## rhombohedral barium vanadium sulfide (Ba3V2S8) (No. 166), (11-20) surface
r²SCAN+rVV10 results
surface energy: 0.48 J/m²

## Pd7B3 (P63mc), (10-11) surface
PBEsol results
surface energy: 1.85 J/m²

## cubic cesium lead bromide (Cs2PbBr6) (No. 225), (2 1 1) surface
r²SCAN+rVV10 results
surface energy: 0.22 J/m²

## monoclinic strontium platinum arsenide (SrPt2As2) (No. 14), (2 1 -2) surface
r²SCAN results
surface energy: 0.74 J/m²

## B2 ZrPd, (2 1 1) surface
LDA results
surface energy: 1.75 J/m²

## tetragonal Nb6RuZn intermetallic (No. 123), (3 1 2) surface
r²SCAN results
surface energy: 2.34 J/m²

## monoclinic lanthanum tin selenide (LaSnSe3) (No. 14), (1 0 -1) surface
r²SCAN+rVV10 results
remark: perhaps lowered by a distortion
surface energy: 0.42 J/m²

## orthorhombic Co5Ni7 intermetallic (No. 65), (2 0 1) surface
r²SCAN results
surface energy: 2.24 J/m²

## orthorhombic YNiGa2 intermetallic (No. 63), (1 1 2) surface, without spin polarization
r²SCAN results
surface energy: 1.40 J/m²

## monoclinic zirconium vanadium carbide (Zr2V2C3) (No. 12), (3 1 -1) surface
r²SCAN results
surface energy: 2.03 J/m²

## Ti2InN MAX phase, (10-10) surface
LDA results
surface energy: 1.81 J/m²

## rhombohedral strontium gallium oxide (Sr3Ga2O6) (No. 167), (01-12) surface
r²SCAN results
remark: may be polar
surface energy: 1.22 J/m²

## V2CP MAX phase (No. 194), (10-12) surface
r²SCAN results
surface energy: 2.16 J/m²

## tetragonal AgCuZnGeTe4 (No. 82), (2 1 1) surface
r²SCAN+rVV10 results
surface energy: 0.47 J/m²

## Hf15VO32 (Cm), (10-1) surface
r²SCAN results
remark: may be polar
surface energy: 1.37 J/m²

## La11Y12SbO24(O2)12 (Cm), (11-1) surface
r²SCAN results
remark: may be polar
surface energy: 0.92 J/m²

## ZnAl2Se4 (I-4), (101) surface
r²SCAN+rVV10 results
remark: may be polar
surface energy: 0.66 J/m²

## hexagonal Rh2Sn3 intermetallic (No. 194), (20-21) surface
r²SCAN results
surface energy: 1.10 J/m²

## orthorhombic terbium palladium germanide (TbPdGe) (No. 44), (0 3 1) surface
r²SCAN results
surface energy: 1.18 J/m²

## tetragonal Ga2SiTe (No. 122), (1 0 1) surface
r²SCAN+rVV10 results
surface energy: 0.85 J/m²

## cubic thallium iridate (No. 227), (1 1 0) surface
r²SCAN results
surface energy: 1.38 J/m²

## monoclinic CsSbI4 (No. 15), (0 0 1) surface
r²SCAN+rVV10 results
surface energy: 0.21 J/m²

## orthorhombic WIr2 intermetallic (No. 62), (2 1 0) surface
r²SCAN results
surface energy: 3.37 J/m²

## monoclinic yttrium digermanate (No. 11), (1 2 -1) surface
r²SCAN results
surface energy: 1.03 J/m²